Compound; System; Method; Energy of the next electron configuration found above the lowest (1 Å apart) [eV]; Energy of the next electron configuration found above the lowest (1.1 Å apart) [eV]; Energy of the next electron configuration found above the lowest (1.5 Å apart) [eV]
isolated system of one neutral beryllium atom and one neutral boron atom; in the lowest electronic state located; scalar-relativistic r²SCAN; 0.47; 0.43; 0.78